Simulation summary

Mn4Ce4O11 (Pm)
functional: r2SCAN+U
heat of formation: -2.94 eV atom⁻¹

stannite CdAg2GeSe4 (I-42m)
functional: r²SCAN
theoretical density: 5.62 g/cm^3
formation energy with respect to competing phases: 10 meV/atom

MoY6O12 (R-3)
functional: HSE
calculated smallest direct gap: 3.72 eV

Mg5SeS4 (I4/mmm)
functional: HSE
calculated band gap E_g: 3.51 eV

Y2PbO2 (I4/mmm)
functional: r²SCAN
bulk modulus: 66 GPa

AlSi2P (I-42d)
functional: the RPA on formation and cohesion (on r2SCAN's orbitals)
formation energy in the random phase approximation: -0.03 eV atom⁻¹
RPA cohesive energy: 3.91 eV atom⁻¹

thallium indium disulfide-III
functional: r²SCAN
shear modulus G: 25 GPa
elastic modulus (E): 65 GPa

SnAl2MgN4 (I-42m)
functional: G0W0@HSE06
smallest direct quasiparticle gap from G0W0 on top of HSE06: 4.14 eV
minimum direct gap minus fundamental gap (G0W0 on HSE06): 0.00 eV

hexagonal perovskite Ta4Ba5O15
functional: r2SCANh
calculated smallest direct gap: 4.47 eV
calculated band-gap energy (incl. SOC): 4.35 eV
theoretical density: 7.98 g/cm^3
formation energy with respect to competing phases: -41 meV/atom
experiment: band gap 4.06 eV (undoped)

Ba2TeF2 (I4/mmm)
functional: HSE
calculated band gap E_g: 3.17 eV

(103) Zn2SiTe4 surface (I-4)
functional: r2SCAN+rVV10
remark: may be polar
surface energy γ: 0.54 J/m²

BaHgS2 (Pmc21), (120) surface
functional: r2SCAN+rVV10
surface energy γ: 0.60 J/m²

kotoite (magnesium orthoborate), (011) surface plane
functional: r²SCAN
surface energy γ: 0.92 J/m²

B6O (R-3m)
functional: r²SCAN
heat of formation: -0.75 eV atom⁻¹

(041) GaRh5Zr2 surface (Pbam)
functional: r²SCAN
surface energy γ: 2.17 J/m²

nickel pyrophosphate (C2/m)
functional: r2SCAN+U+rVV10
theoretical density: 4.22 g/cm^3
formation energy with respect to competing phases: 11 meV/atom
experiment: density 4.1698 g/cm³ (β, single crystal, 853 K, X-ray density, high-temperature Weissenberg X-ray)